- amorphous InGaZnO₄ (a-InGaZnO₄), O atom (of a hydroxyl; neighbours Zn at 2.00 Å (which has 4 O), Zn at 2.03 Å (4 O), Zn at 2.04 Å (4 O); H at 0.978 Å; 0.98 Å from the defect) at interstitial H (charge +1; as a hydroxyl; nearest metals Zn at 2.3 Å, Zn at 2.6 Å, Zn at 2.6 Å, Zn at 2.7 Å and Ga at 2.8 Å): r2SCAN (remark: such values missed their lab check; a learned potential made the glass) quadrupole coupling C_Q of ¹⁷O -4.98 MHz, field-gradient asymmetry η 0.33
- CF on am-SiO₂ with a surface OH concentration of 4.1×10¹⁴ cm⁻², undissociated, 0.69 molecules/nm²: HSE06-D3//r2SCAN+rVV10 (remark: the same calculation in r2SCAN+rVV10 missed its lab check; one small patch, and a learned potential made the glass; the surface is metastable, as it has a lower form; at best metastable, as a reacted form is lower in r2SCAN+rVV10) adsorption energy (negative if bound) -0.41 eV